HSE06 on r2SCAN geometries run on amorphous In-Ga-O with In:Ga = 1:1, O atom (bonded to 1 In and 2 Ga; to 2 In and 2 Ga without the defect; 3.96 Å from the defect) at an O vacancy (charge +2; the missing O was bonded to 1 In and 2 Ga; nearest metals In at 2.1 Å, Ga at 2.2 Å, Ga at 2.3 Å, Ga at 2.7 Å and Ga at 3.2 Å) (remark: such values missed their lab check; a learned potential made the glass; includes a lasting rearrangement of the glass) finished: C_Q(¹⁷O) = 5.01 MHz
r2SCAN with semicore states run on amorphous Ga₂O₃, O atom (bonded to 4 Ga at 1.92 to 2.24 Å), quenched, defect-free, sample ID 2 (remark: such values missed their lab check; a learned potential made the glass) finished: C_Q(¹⁷O) = -2.70 MHz
LAK on r2SCAN geometries run on amorphous InGaZnO₄, O atom (bonded to 1 Ga and 2 Zn; 2.86 Å from the defect) at an O vacancy holding one H (charge -1; as H on metal; the missing O was bonded to 1 In, 1 Ga and 1 Zn; nearest metals Ga at 1.4 Å, In at 1.7 Å, Zn at 2.2 Å, Zn at 3.3 Å and In at 3.5 Å) (remark: such values missed their lab check; a learned potential made the glass; metals trap two of the electrons, and in HSE06 such forms are almost never as stable as charge +1) finished: C_Q(¹⁷O) = 5.35 MHz
HSE06 on r2SCAN geometries run on amorphous In-Ga-O with In:Ga = 1:2, O atom (of a hydroxyl; neighbours In at 2.13 Å (which has 6 O), In at 2.17 Å (6 O); H at 0.980 Å; 0.98 Å from the defect) at interstitial H (charge +1; as a hydroxyl; nearest metals Ga at 2.4 Å, In at 2.5 Å, Ga at 2.6 Å, In at 2.7 Å and Ga at 2.8 Å) (remark: such values missed their lab check; a learned potential made the glass; the sign means little, as η is near 1) finished: C_Q(¹⁷O) = 6.41 MHz, electric-field-gradient (EFG) asymmetry η = 0.74